Computed values

r²SCAN+rVV10 predicts that La/H co-substituted tetragonal ZrO2 of space group P42/nmc, with La on 6.25% of cation sites and H on 3.12% of anion sites (unstressed, disorder represented by a single Zr30La2O62H2 quasirandom cell) has an effective coordination number of H of 2.8 and a mean bond length of H of 2.135 Å.